DFT results

- wurtzite-stannite Cu₂CdSiS₄, silicon vacancy: HSE06 transition level ε(2+/1+) measured from the VBM 0.39 eV, transition level ε(2+/1+) measured down from the CBM 1.94 eV, transition level ε(2-/3-) measured from the VBM 1.76 eV, transition level ε(2-/3-) measured down from the CBM 0.57 eV, transition level ε(3-/4-) measured from the VBM 2.26 eV, transition level ε(3-/4-) measured down from the CBM 0.07 eV